First-principles data

Crystal	Case	Functional	Remark	QCC C_Q for Zn-67 [MHz]
amorphous gallium zinc oxide with an atomic Ga:Zn ratio of 1:2	Zn atom (bonded to 4 O; 3.74 Å from the defect) at an O vacancy with one H 2.4 Å away (charge -1; as H on metal; the missing O was bonded to 1 Ga and 3 Zn; the metals nearest to the vacant site are Zn at 1.6 Å, Ga at 1.8 Å, Zn at 2.0 Å, Zn at 2.5 Å and Zn at 3.5 Å)	LAK on r2SCAN geometries	such values missed their lab check; a learned potential made the glass; metals trap two of the electrons, and in HSE06 such forms are almost never as stable as charge +1	24.9